Computed values

With GW (G0W0 from PBE), we obtain for GeSi₂ [P3m1] (+1% uniaxial strain along [0001]) a calculated smallest direct gap of 1.798 eV.

Calculations on a sheet of MoPtSe₂Te₂ (on the lattice of ZrPtSe2Te2) with DFT (LDA) (remark: doubtful) yield an electron work function of 4.83 eV.

Calculations on CoPtAl [P3m1] (on the lattice of CoPtNi) with DFT-PBEsol yield a mean nearest-neighbour distance of 2.464 Å and an average nearest-neighbor distance at the 12-coordinate Al site of 2.562 Å.

Calculations on Hg2SeTe [P3m1] (+3% uniaxial strain along [11-20], other dimensions held) with Stillinger-Weber (force field) yield a total energy per atom referenced to zero strain of 5.856 meV per atom and a longitudinal stress in uniaxial tension (+) or compression (−) of 1.998 GPa.